First-principles data

At the DFT-PBE level, Cs2Mn4F13 [P1] shows a density of 3.67 g/cm³, an energy above competing phases of 29 meV/atom and a cohesive energy of 4.23 eV/atom.

At the r²SCAN+U level, Mn$_{2}$SbO$_{6}$ [#136] shows a density of 5.76 g/cm³ and a states at Fermi level of 0.101 per eV per atom.

According to DFT (r2SCAN), intermetallic YCdGa [#186] has a density of 6.70 g/cm³, an energy above competing phases of 22 meV/atom, a cohesive energy of 3.26 eV/atom and a states at Fermi level of 0.13 per eV per atom.

According to r²SCAN+rVV10, MgSnSeBr$_{2}$ [#63] has a density of 4.63 g/cm³, an energy above competing phases of 41 meV/atom and a cohesive energy of 3.37 eV/atom.

According to DFT-PBE, the scandium magnesium nickel boride Sc$_{3}$MgNi$_{2}$B$_{4}$ [#47] has a density of 4.36 g/cm³, an energy above competing phases of 68 meV/atom, a cohesive energy of 5.43 eV/atom and a states at Fermi level of 0.33 per eV per atom.

At the DFT (r2SCAN) level, the neptunium silicide NpSi [#62] shows a density of 9.74 g/cm³, an energy above competing phases of -62 meV/atom, a cohesive energy of 5.14 eV/atom and a states at Fermi level of 0.61 per eV per atom.

At the DFT-PBEsol level, intermetallic Zr$_{5}$CuSn$_{3}$ [#193] shows a density of 7.87 g/cm³ and a states at Fermi level of 0.76 per eV per atom.

At the r²SCAN+U level, the strontium manganese technetium oxide SrMnTc$_{2}$O$_{6}$ [#146] shows a density of 6.13 g/cm³ and an energy above competing phases of 50 meV/atom.

According to hybrid DFT (HSE06), the strontium silver oxide Sr$_{2}$AgO$_{3}$ [#71] has a density of 5.85 g/cm³.

At the r²SCAN+U level, the lithium manganese tungsten fluoride LiMnWF$_{6}$ [#113] shows a density of 5.28 g/cm³ and an energy above competing phases of 53 meV/atom.

At the DFT (r2SCAN) level, the cerium niobium oxide CeNb$_{3}$O$_{9}$ [#107] shows a density of 4.74 g/cm³ and a cohesive energy of 6.74 eV/atom.

At the DFT (r2SCAN) level, the yttrium nickel aluminum silicide Y$_{3}$Ni$_{2}$Al$_{2}$Si$_{2}$ [#38] shows a density of 5.02 g/cm³, a cohesive energy of 4.98 eV/atom and a states at Fermi level of 0.32 per eV per atom.

According to DFT-PBE, intermetallic HoAu$_{3}$ [#139] has a density of 15.64 g/cm³, an energy above competing phases of 44 meV/atom and a states at Fermi level of 0.43 per eV per atom.

According to DFT (r2SCAN), Sr3WO6 [Cc] has a density of 6.29 g/cm³, an energy above competing phases of -32 meV/atom and a cohesive energy of 6.03 eV/atom.

At the r²SCAN+U level, FeF3 [R32] shows a density of 3.49 g/cm³. Experimentally, FeF3 (D0_12, R-3c) has a density of 3.52 g/cm³.

According to r²SCAN+rVV10, BrF (bromine monofluoride) [#9] has a density of 3.75 g/cm³ and a cohesive energy of 1.66 eV/atom.

At the r²SCAN+rVV10 level, rhombohedral CsGeBr3 [R3m] shows a density of 4.24 g/cm³, an energy above competing phases of -28 meV/atom and a cohesive energy of 3.10 eV/atom.

At the DFT (r2SCAN) level, YWO$_{4}$Cl [#12] shows a density of 5.07 g/cm³, an energy above competing phases of -19 meV/atom and a cohesive energy of 6.37 eV/atom.

According to DFT (r2SCAN), BaPt2Cd7 [P6/mmm] has a density of 9.62 g/cm³, an energy above competing phases of 93 meV/atom, a cohesive energy of 2.40 eV/atom and a states at Fermi level of 0.31 per eV per atom.

According to DFT (r2SCAN), TaBO$_{4}$ (tantalum borate) [#31] has a density of 5.53 g/cm³, an energy above competing phases of 113 meV/atom and a cohesive energy of 7.07 eV/atom. When TaBO4 (behierite, I41/amd) is measured, the density is 7.86 g/cm³.

At the DFT (r2SCAN) level, the zirconium molybdenum boride Zr$_{2}$Mo$_{3}$B$_{14}$ [#187] shows a density of 6.03 g/cm³, an energy above competing phases of 51 meV/atom, a cohesive energy of 6.55 eV/atom and a states at Fermi level of 0.20 per eV per atom.

According to DFT (r2SCAN), Sr3Ni2O5Cl2 [I4/mmm] has a density of 4.90 g/cm³, an energy above competing phases of 40 meV/atom, a cohesive energy of 4.82 eV/atom and a states at Fermi level of 0.16 per eV per atom.

According to r²SCAN+rVV10, the lithium tungsten chloride Li$_{2}$WCl$_{6}$ [#12] has a density of 3.42 g/cm³, an energy above competing phases of 138 meV/atom and a cohesive energy of 3.59 eV/atom.

At the DFT-PBE level, NaCuZnS2 [P3m1] shows a density of 3.81 g/cm³, an energy above competing phases of 33 meV/atom and a cohesive energy of 3.08 eV/atom.

According to DFT-PBE, vacancy-ordered double perovskite potassium hexachlorotitanate has a density of 2.22 g/cm³, an energy above competing phases of -25 meV/atom and a cohesive energy of 3.57 eV/atom. In the lab, it shows a density of 2.4 g/cm³ (298 K).

At the DFT (r2SCAN) level, NaAgAs$_{2}$S$_{4}$ [#1] shows a density of 3.98 g/cm³ and a cohesive energy of 3.10 eV/atom.

At the DFT (r2SCAN) level, intermetallic CrOs$_{3}$ [#194] shows a density of 19.24 g/cm³, a cohesive energy of 6.90 eV/atom and a states at Fermi level of 0.75 per eV per atom.

At the r²SCAN+D4 level, Cu$_{2}$Sb$_{2}$Si$_{2}$O$_{11}$ [#12] shows a density of 3.94 g/cm³ and an energy above competing phases of 123 meV/atom.

At the hybrid DFT (HSE06) level, the lithium lutetium gold oxide Li$_{15}$Lu$_{16}$AuO$_{32}$ [#8] shows a density of 7.87 g/cm³ and an energy above competing phases of 26 meV/atom.

At the r²SCAN+rVV10 level, the lithium palladium chloride Li$_{2}$PdCl$_{4}$ [#12] shows a density of 3.19 g/cm³, an energy above competing phases of 35 meV/atom and a cohesive energy of 3.33 eV/atom.

According to r²SCAN+U, the chromium oxide Cr$_{3}$O$_{5}$ [#2] has a density of 4.92 g/cm³.

According to r²SCAN+U, the sodium magnesium scandium fluoride NaMgScF$_{6}$ [#146] has a density of 2.88 g/cm³.